AlScSe₅Zr in C2/m, no. 12
functional: r2SCAN+rVV10
crystal density: 4.50 g/cm3
formation energy ΔEcp relative to the most competing phases: 38 meV/atom
E_coh per atom: 4.91 eV/atom

CuF₇SrZn in C2/c, no. 15
functional: r2SCAN
crystal density: 4.79 g/cm3
formation energy ΔEcp relative to the most competing phases: 23 meV/atom
E_coh per atom: 4.02 eV/atom